{"formula": "HfF + H⁻ channel of DEA to gaseous HfHF", "xc": "ωB97M-V//ωB97X-D3(BJ)", "remark": "not checked against measurements; spin-contaminated", "0 K thermochemical limit for the reaction [eV]": 1.88}
{"formula": "zircon-type ZrSiO4", "case": "H–F complex (H(i)–F(O)), charge -1, C1 symmetry, atom: the defect's H, with 1 Si as neighbours", "xc": "r²SCAN", "H − D isotopic difference in harmonic zero-point vibrational energy (ZPVE) [meV]": 76}
{"formula": "N dangling bond bonded to two Si, close to the interface of Si2N2O on (001) Si", "case": "4.7 Å into the amorphous Si2N2O from interface 2, total charge 0, reaction: N-H + H′2 → N-H′ + HH′", "xc": "r²SCAN", "remark": "one path at one site in one model; not checked against measurements", "forward barrier height [eV]": 2.72, "activation energy for the reverse reaction, Ea,r [eV]": 2.72, "reaction energy, ΔE [eV]": 0.00}
{"formula": "baddeleyite-type HfO2", "case": "B at an interstitial site (B(i)), charge 0, spin 1/2, about C1 symmetry, nucleus: Hf with 7 O at 2.04 to 2.24 Å, 3.22 Å from the atom with the most spin", "xc": "DD-PBE0 on HSE06 geometries", "remark": "hardly checked against measurements for such a metal; this charge is never the stable one; the orbital term is left out, and may be large; the isotropic part lacks core polarization", "isotropic hyperfine coupling constant of ¹⁷⁷Hf [MHz]": 20.9, "dipolar ¹⁷⁷Hf hyperfine coupling constant T (A∥ = a_iso + 2T) [MHz]": 1.06}